First-principles data

double perovskite NaLa₂RuO₆ by DFT-r2SCAN => calculated density 6.20 g/cc, energy relative to competing phases -39 meV/atom, atomisation energy per atom 5.87 eV atom⁻¹
tetragonal Zn₂OS (I4̄2d) by DFT-r2SCAN => calculated density 4.88 g/cc, energy relative to competing phases 65 meV/atom, atomisation energy per atom 3.43 eV atom⁻¹
tetragonal Ti₆CN₂ (P4₂/mnm) by DFT-r2SCAN => calculated density 4.82 g/cc, energy relative to competing phases -3 meV/atom, atomisation energy per atom 6.26 eV atom⁻¹, electronic DOS g(E_F) 0.47 per eV per atom
triclinic Ba₉Nb₂O(CN₂)N₈ (P1̄) by DFT-r2SCAN => calculated density 5.58 g/cc, energy relative to competing phases -25 meV/atom, atomisation energy per atom 5.13 eV atom⁻¹
orthorhombic PZO (Amm2) by DFT-r2SCAN => calculated density 7.84 g/cc, energy relative to competing phases 38 meV/atom, atomisation energy per atom 6.09 eV atom⁻¹; vs measured: PbZrO3 (Pbam): density 8.3 g/cm³
monoclinic praseodymium pentaphosphide (P2₁/m) by DFT-r2SCAN => calculated density 3.73 g/cc, energy relative to competing phases -29 meV/atom
orthorhombic CsNaHfTe₃ (Cmcm) by DFT-r2SCAN => calculated density 5.59 g/cc, energy relative to competing phases 141 meV/atom, atomisation energy per atom 3.54 eV atom⁻¹
orthorhombic BaAu₂P₄ (Fddd) by DFT-r2SCAN => calculated density 6.67 g/cc, energy relative to competing phases -40 meV/atom, atomisation energy per atom 3.79 eV atom⁻¹
cubic Ti₃CuAl₂N (Fd3̄m) by DFT-r2SCAN => calculated density 4.92 g/cc, energy relative to competing phases -15 meV/atom, atomisation energy per atom 5.20 eV atom⁻¹, electronic DOS g(E_F) 0.65 per eV per atom
triclinic CeHf₇O₁₆ (P1) by DFT-HSE06 => calculated density 9.94 g/cc, energy relative to competing phases 44 meV/atom
orthorhombic Sc₆MgIr₅ (Immm) by DFT-r2SCAN => calculated density 10.14 g/cc, energy relative to competing phases 15 meV/atom, atomisation energy per atom 6.09 eV atom⁻¹, electronic DOS g(E_F) 0.35 per eV per atom
cubic magnesium polonide (F4̄3m) by DFT-r2SCAN => calculated density 5.24 g/cc, energy relative to competing phases -403 meV/atom; vs measured: MgPo (NiAs type, P63/mmc): density 6.7 g/cm³ (calculated from lattice parameters)
tetragonal Cd₃BeSe₄ (I4̄2m) by DFT-r2SCAN => calculated density 5.42 g/cc, energy relative to competing phases 24 meV/atom, atomisation energy per atom 2.92 eV atom⁻¹
La5NiI5 (C2/m) by DFT-HSE06 => calculated density 5.94 g/cc, energy relative to competing phases 34 meV/atom
tetragonal Ta₂Be (I4/mcm) by DFT-r2SCAN => calculated density 13.92 g/cc, energy relative to competing phases -16 meV/atom, atomisation energy per atom 6.76 eV atom⁻¹, electronic DOS g(E_F) 0.58 per eV per atom
rhombohedral Co₇Pd₆ (R3̄m) by DFT-r2SCAN => calculated density 10.40 g/cc, energy relative to competing phases -2 meV/atom, atomisation energy per atom 4.46 eV atom⁻¹, electronic DOS g(E_F) 0.69 per eV per atom
eta carbide (Fe₂C) by optB88-vdW => calculated density 7.28 g/cc, energy relative to competing phases 24 meV/atom, electronic DOS g(E_F) 0.82 per eV per atom; vs measured: Fe2C (phase not stated): density 7.16 g/cm³ (X-ray density)
Ga2GeSe (I-42d) by r²SCAN+rVV10 => calculated density 5.15 g/cc, energy relative to competing phases -2 meV/atom, atomisation energy per atom 3.54 eV atom⁻¹
cerussite (lead carbonate) by r²SCAN+rVV10 => calculated density 6.71 g/cc, energy relative to competing phases -86 meV/atom, atomisation energy per atom 5.38 eV atom⁻¹; vs measured: density 6.55 g/cm³ (cerussite), cohesive energy 2358.3 kJ/mol (298.15 K, atomisation enthalpy at 298 K)
monoclinic Sc₄SeS₅ (C2/m) by r²SCAN+rVV10 => calculated density 3.19 g/cc, energy relative to competing phases 97 meV/atom, atomisation energy per atom 5.57 eV atom⁻¹
KZn4Sb3O12 (R3) by DFT-r2SCAN => calculated density 5.67 g/cc, energy relative to competing phases -17 meV/atom, atomisation energy per atom 4.07 eV atom⁻¹
HfMoTc2 (Fm-3m) by DFT-r2SCAN => calculated density 12.24 g/cc, energy relative to competing phases -12 meV/atom, atomisation energy per atom 6.45 eV atom⁻¹, electronic DOS g(E_F) 0.35 per eV per atom
rhombohedral Ra₃Ir₂O₉ (R3̄c) by DFT-r2SCAN => calculated density 9.22 g/cc, energy relative to competing phases -50 meV/atom, atomisation energy per atom 5.01 eV atom⁻¹
monoclinic K₂Cu₂ThS₄ (C2/m) by DFT-r2SCAN => calculated density 4.50 g/cc, energy relative to competing phases 1 meV/atom, atomisation energy per atom 4.45 eV atom⁻¹